Within CCSD(T)//PBE0-D3(BJ), the gas-phase reaction MgF → Mg + F (remark: not checked against measurements) is found to have a bond dissociation enthalpy at 298 K of 430.2 kJ/mol. Within ωB97M-V//PBE0-D3(BJ), the gas-phase reaction TaCl4(NEtMe) → TaCl4 + NEtMe (remark: not checked against measurements) is found to have a bond dissociation enthalpy at 298 K of 298.3 kJ/mol, a Gibbs energy of reaction at 298 K and 1 bar of 241 kJ/mol, a Gibbs energy of reaction at 500 K and 1 bar of 202 kJ/mol and a Gibbs energy of reaction at 700 K and 1 bar of 165 kJ/mol. the gas-phase reaction MgEt2 → MgEt + Et was studied in ωB97M-V//PBE0-D3(BJ) (remark: not checked against measurements), where its bond dissociation enthalpy at 298 K equals 236.0 kJ/mol, its Gibbs energy of reaction at 298 K and 1 bar equals 185 kJ/mol, its Gibbs energy of reaction at 500 K and 1 bar equals 149 kJ/mol and its Gibbs energy of reaction at 700 K and 1 bar equals 113 kJ/mol. the gas-phase reaction AlH2(NiPr2) → AlH2 + NiPr2 was studied in ωB97M-V//PBE0-D3(BJ) (remark: not checked against measurements), where its bond dissociation enthalpy at 298 K equals 397.1 kJ/mol, its Gibbs energy of reaction at 298 K and 1 bar equals 343 kJ/mol, its Gibbs energy of reaction at 500 K and 1 bar equals 307 kJ/mol and its Gibbs energy of reaction at 700 K and 1 bar equals 272 kJ/mol. the gas-phase reaction CoBr3 → CoBr2 + Br was studied in CCSD(T)//PBE0-D3(BJ) (remark: a large T1 diagnostic), where its bond dissociation enthalpy at 298 K equals 139.4 kJ/mol. Within ωB97M(2)//PBE0-D3(BJ), the gas-phase reaction PH2(vinyl) → PH2 + vinyl (remark: not checked against measurements) is found to have a bond dissociation enthalpy at 298 K of 345.3 kJ/mol. the gas-phase reaction SnCl3(acac) → SnCl3 + acac (acac: acetylacetonato) was studied in CCSD(T)//PBE0-D3(BJ) (remark: not checked against measurements), where its bond dissociation enthalpy at 298 K equals 304.4 kJ/mol. Within PBE0-D3(BJ), the gas-phase reaction P(NEtMe)3 → P(NEtMe)2 + NEtMe (remark: not checked against measurements) is found to have a bond dissociation enthalpy at 298 K of 270.6 kJ/mol and a reaction entropy at 298 K and 1 bar of 220 J/(mol K).